Simulation summary

DFT (PBEsol) predicts that F3Li2N3Nb2 (C2) has an average nearest-neighbor distance around Li (CN = 3) of 1.985 Å.